Calculated properties

gaseous CoCl2(PH3) by ωB97M-V//PBE0-D3(BJ) -> energy of the broken-symmetry doublet relative to the quartet 59.0 kJ/mol
gaseous RuHBr2 by ωB97M-V//PBE0-D3(BJ) -> energy of the broken-symmetry doublet relative to the quartet 57.5 kJ/mol
gaseous Cr(mmp)3, mmp: 1-methoxy-2-methyl-2-propoxo by PBE0-D3(BJ) -> energy of the broken-symmetry doublet relative to the quartet 84.9 kJ/mol
gaseous IrI2 by PBE0-D3(BJ) (remark: spin-orbit coupling is treated only roughly) -> energy of the broken-symmetry doublet relative to the quartet 49.4 kJ/mol
gaseous WOF by ωB97M-V//PBE0-D3(BJ) -> energy of the broken-symmetry doublet relative to the quartet 41.1 kJ/mol
gaseous ZrCl by ωB97M(2)//PBE0-D3(BJ) (remark: spin-orbit coupling is treated only roughly; a ground state's spin is unsure) -> energy of the broken-symmetry doublet relative to the quartet 3.9 kJ/mol
gaseous RuCl by ωB97M-V//PBE0-D3(BJ) (remark: spin-orbit coupling is treated only roughly) -> energy of the broken-symmetry doublet relative to the quartet 61.5 kJ/mol
gaseous CrBr3 by ωB97M(2)//PBE0-D3(BJ) -> energy of the broken-symmetry doublet relative to the quartet 82.1 kJ/mol
gaseous RhCl2 by ωB97M-V//PBE0-D3(BJ) -> energy of the broken-symmetry doublet relative to the quartet 43.3 kJ/mol
gaseous TaI2 by r2SCAN-D4//PBE0-D3(BJ) (remark: a ground state's spin is unsure) -> energy of the broken-symmetry doublet relative to the quartet 20.5 kJ/mol
gaseous MoI3 by ωB97M-V//PBE0-D3(BJ) -> energy of the broken-symmetry doublet relative to the quartet 65.8 kJ/mol
gaseous CoCl2(NH2Me) by r2SCAN-D4//PBE0-D3(BJ) -> energy of the broken-symmetry doublet relative to the quartet 48.0 kJ/mol
gaseous WOI by PBE0-D3(BJ) -> energy of the broken-symmetry doublet relative to the quartet 56.3 kJ/mol
gaseous RhBr2 by r2SCAN-D4//PBE0-D3(BJ) -> energy of the broken-symmetry doublet relative to the quartet 23.5 kJ/mol
gaseous RuHF2 by r2SCAN-D4//PBE0-D3(BJ) -> energy of the broken-symmetry doublet relative to the quartet 55.4 kJ/mol
gaseous Mo(acac)3, acac: acetylacetonate by ωB97M(2)//PBE0-D3(BJ) -> energy of the broken-symmetry doublet relative to the quartet 60.4 kJ/mol